Crystal; System; Theory; Remark; Electronic contribution to the permittivity along a; Optical dielectric constant along the b axis; ε∞ along c
(Zn + Ta)-doped rutile TiO2 (12-f.u. cell, Ti sites substituted with 4 Zn and 8 Ta); lowest-energy configuration found, zero stress, space group P42/mnm, axes of the ideal rutile cell with a ≤ b; PBEsol on r2SCAN+rVV10 geometries; this method missed its lab check; 5.52; 5.52; 5.92
perovskite BaZrO3 supercell of 8 formula units with 2 Ba replaced by Na and 1 O removed; most favourable arrangement found, vanishing stress tensor, Pmm2, pseudocubic setting with a ≤ b ≤ c; DFT (PBEsol); the same calculation in PBEsol on the r2SCAN+rVV10 structure missed its lab check; 4.70; 4.75; 4.62
anatase TiO2 with 1 In for Ti and 1 Sb for Ti in 16 formula units; lowest arrangement found, stress-free, space group P1, the ideal anatase cell's axes a ≤ b; PBEsol on r2SCAN+rVV10 geometries; this method missed its lab check; 6.40; 6.29; 5.91
Ruddlesden-Popper Sr4Ti3O10 supercell (2 f.u.) in which Sn replaces 2 of the Ti atoms; lowest arrangement found, stress-free, space group Cmce, the ideal Ruddlesden-Popper cell's axes a ≤ b; PBEsol on r2SCAN+rVV10 geometries; "this method missed its lab check; the Ruddlesden-Popper cell can't hold tilts that may lower it; functionals give different space groups"; 5.13; 5.13; 4.94